When Cd4Se3S (P-43m) is calculated with MS2 (remark: doubtful: it includes the strain energy of another functional's geometry), the energy of mixing from CdS and CdSe in the F-43m structure is 4.963 meV/atom.